First-principles data

Within r2SCAN, Rb3Hg2Cl2F5 (space group I4/mmm) is found to have a volume per atom of 22.0 Å³/atom.
Within r2SCANh, Ag7CuCd4Si4S16 (space group I-4, no. 82) is found to have a calculated band gap of 1.98 eV.